Q: What does r2SCAN give for the zirconium tin oxide Zr3SnO (Cmcm)?
A: The net magnetic moment μ is 0.00 μ_B/atom.

Task: estimate the HSEsol result for Tl2Ag7Zn16Al7Te32 (Cm).
Answer: net magnetic moment μ 0.00 μ_B/atom

Task: estimate the r2SCAN result for Ca2YMoO5N (Cmc21).
Answer: net magnetic moment μ 0.00 μ_B/atom

Q: What does r2SCAN give for Y2BiScO6 (R-3)?
A: The net magnetic moment μ is 0.00 μ_B/atom.

Q: What does HSE06 give for Ba2CdSeO6 (Fm-3m)?
A: The net magnetic moment μ is 0.00 μ_B/atom.

Task: estimate the r2SCAN result for CsB4O6 (P21/c).
Answer: net magnetic moment μ 0.00 μ_B/atom

Task: estimate the r2SCAN result for the manganese iron cobalt silicide Mn2FeCo3Si2 (Pn-3m).
Answer: net magnetic moment μ 1.12 μ_B/atom

Q: What does r2SCAN give for BaMn4FeGe2Sb (P4mm)?
A: The net magnetic moment μ is 0.00 μ_B/atom.

Q: What does r2SCAN+rVV10 give for TiGeSe (P4/nmm)?
A: The net magnetic moment μ is 0.00 μ_B/atom.

Task: estimate the r2SCAN result for PdCd2In (P63/mmc).
Answer: net magnetic moment μ 0.00 μ_B/atom

Q: What does r2SCAN give for Eu2B2O5 (P21/c)?
A: The net magnetic moment μ is 1.56 μ_B/atom.

Q: What does r2SCAN give for MnAs2O6 (P-31m)?
A: The net magnetic moment μ is 0.00 μ_B/atom.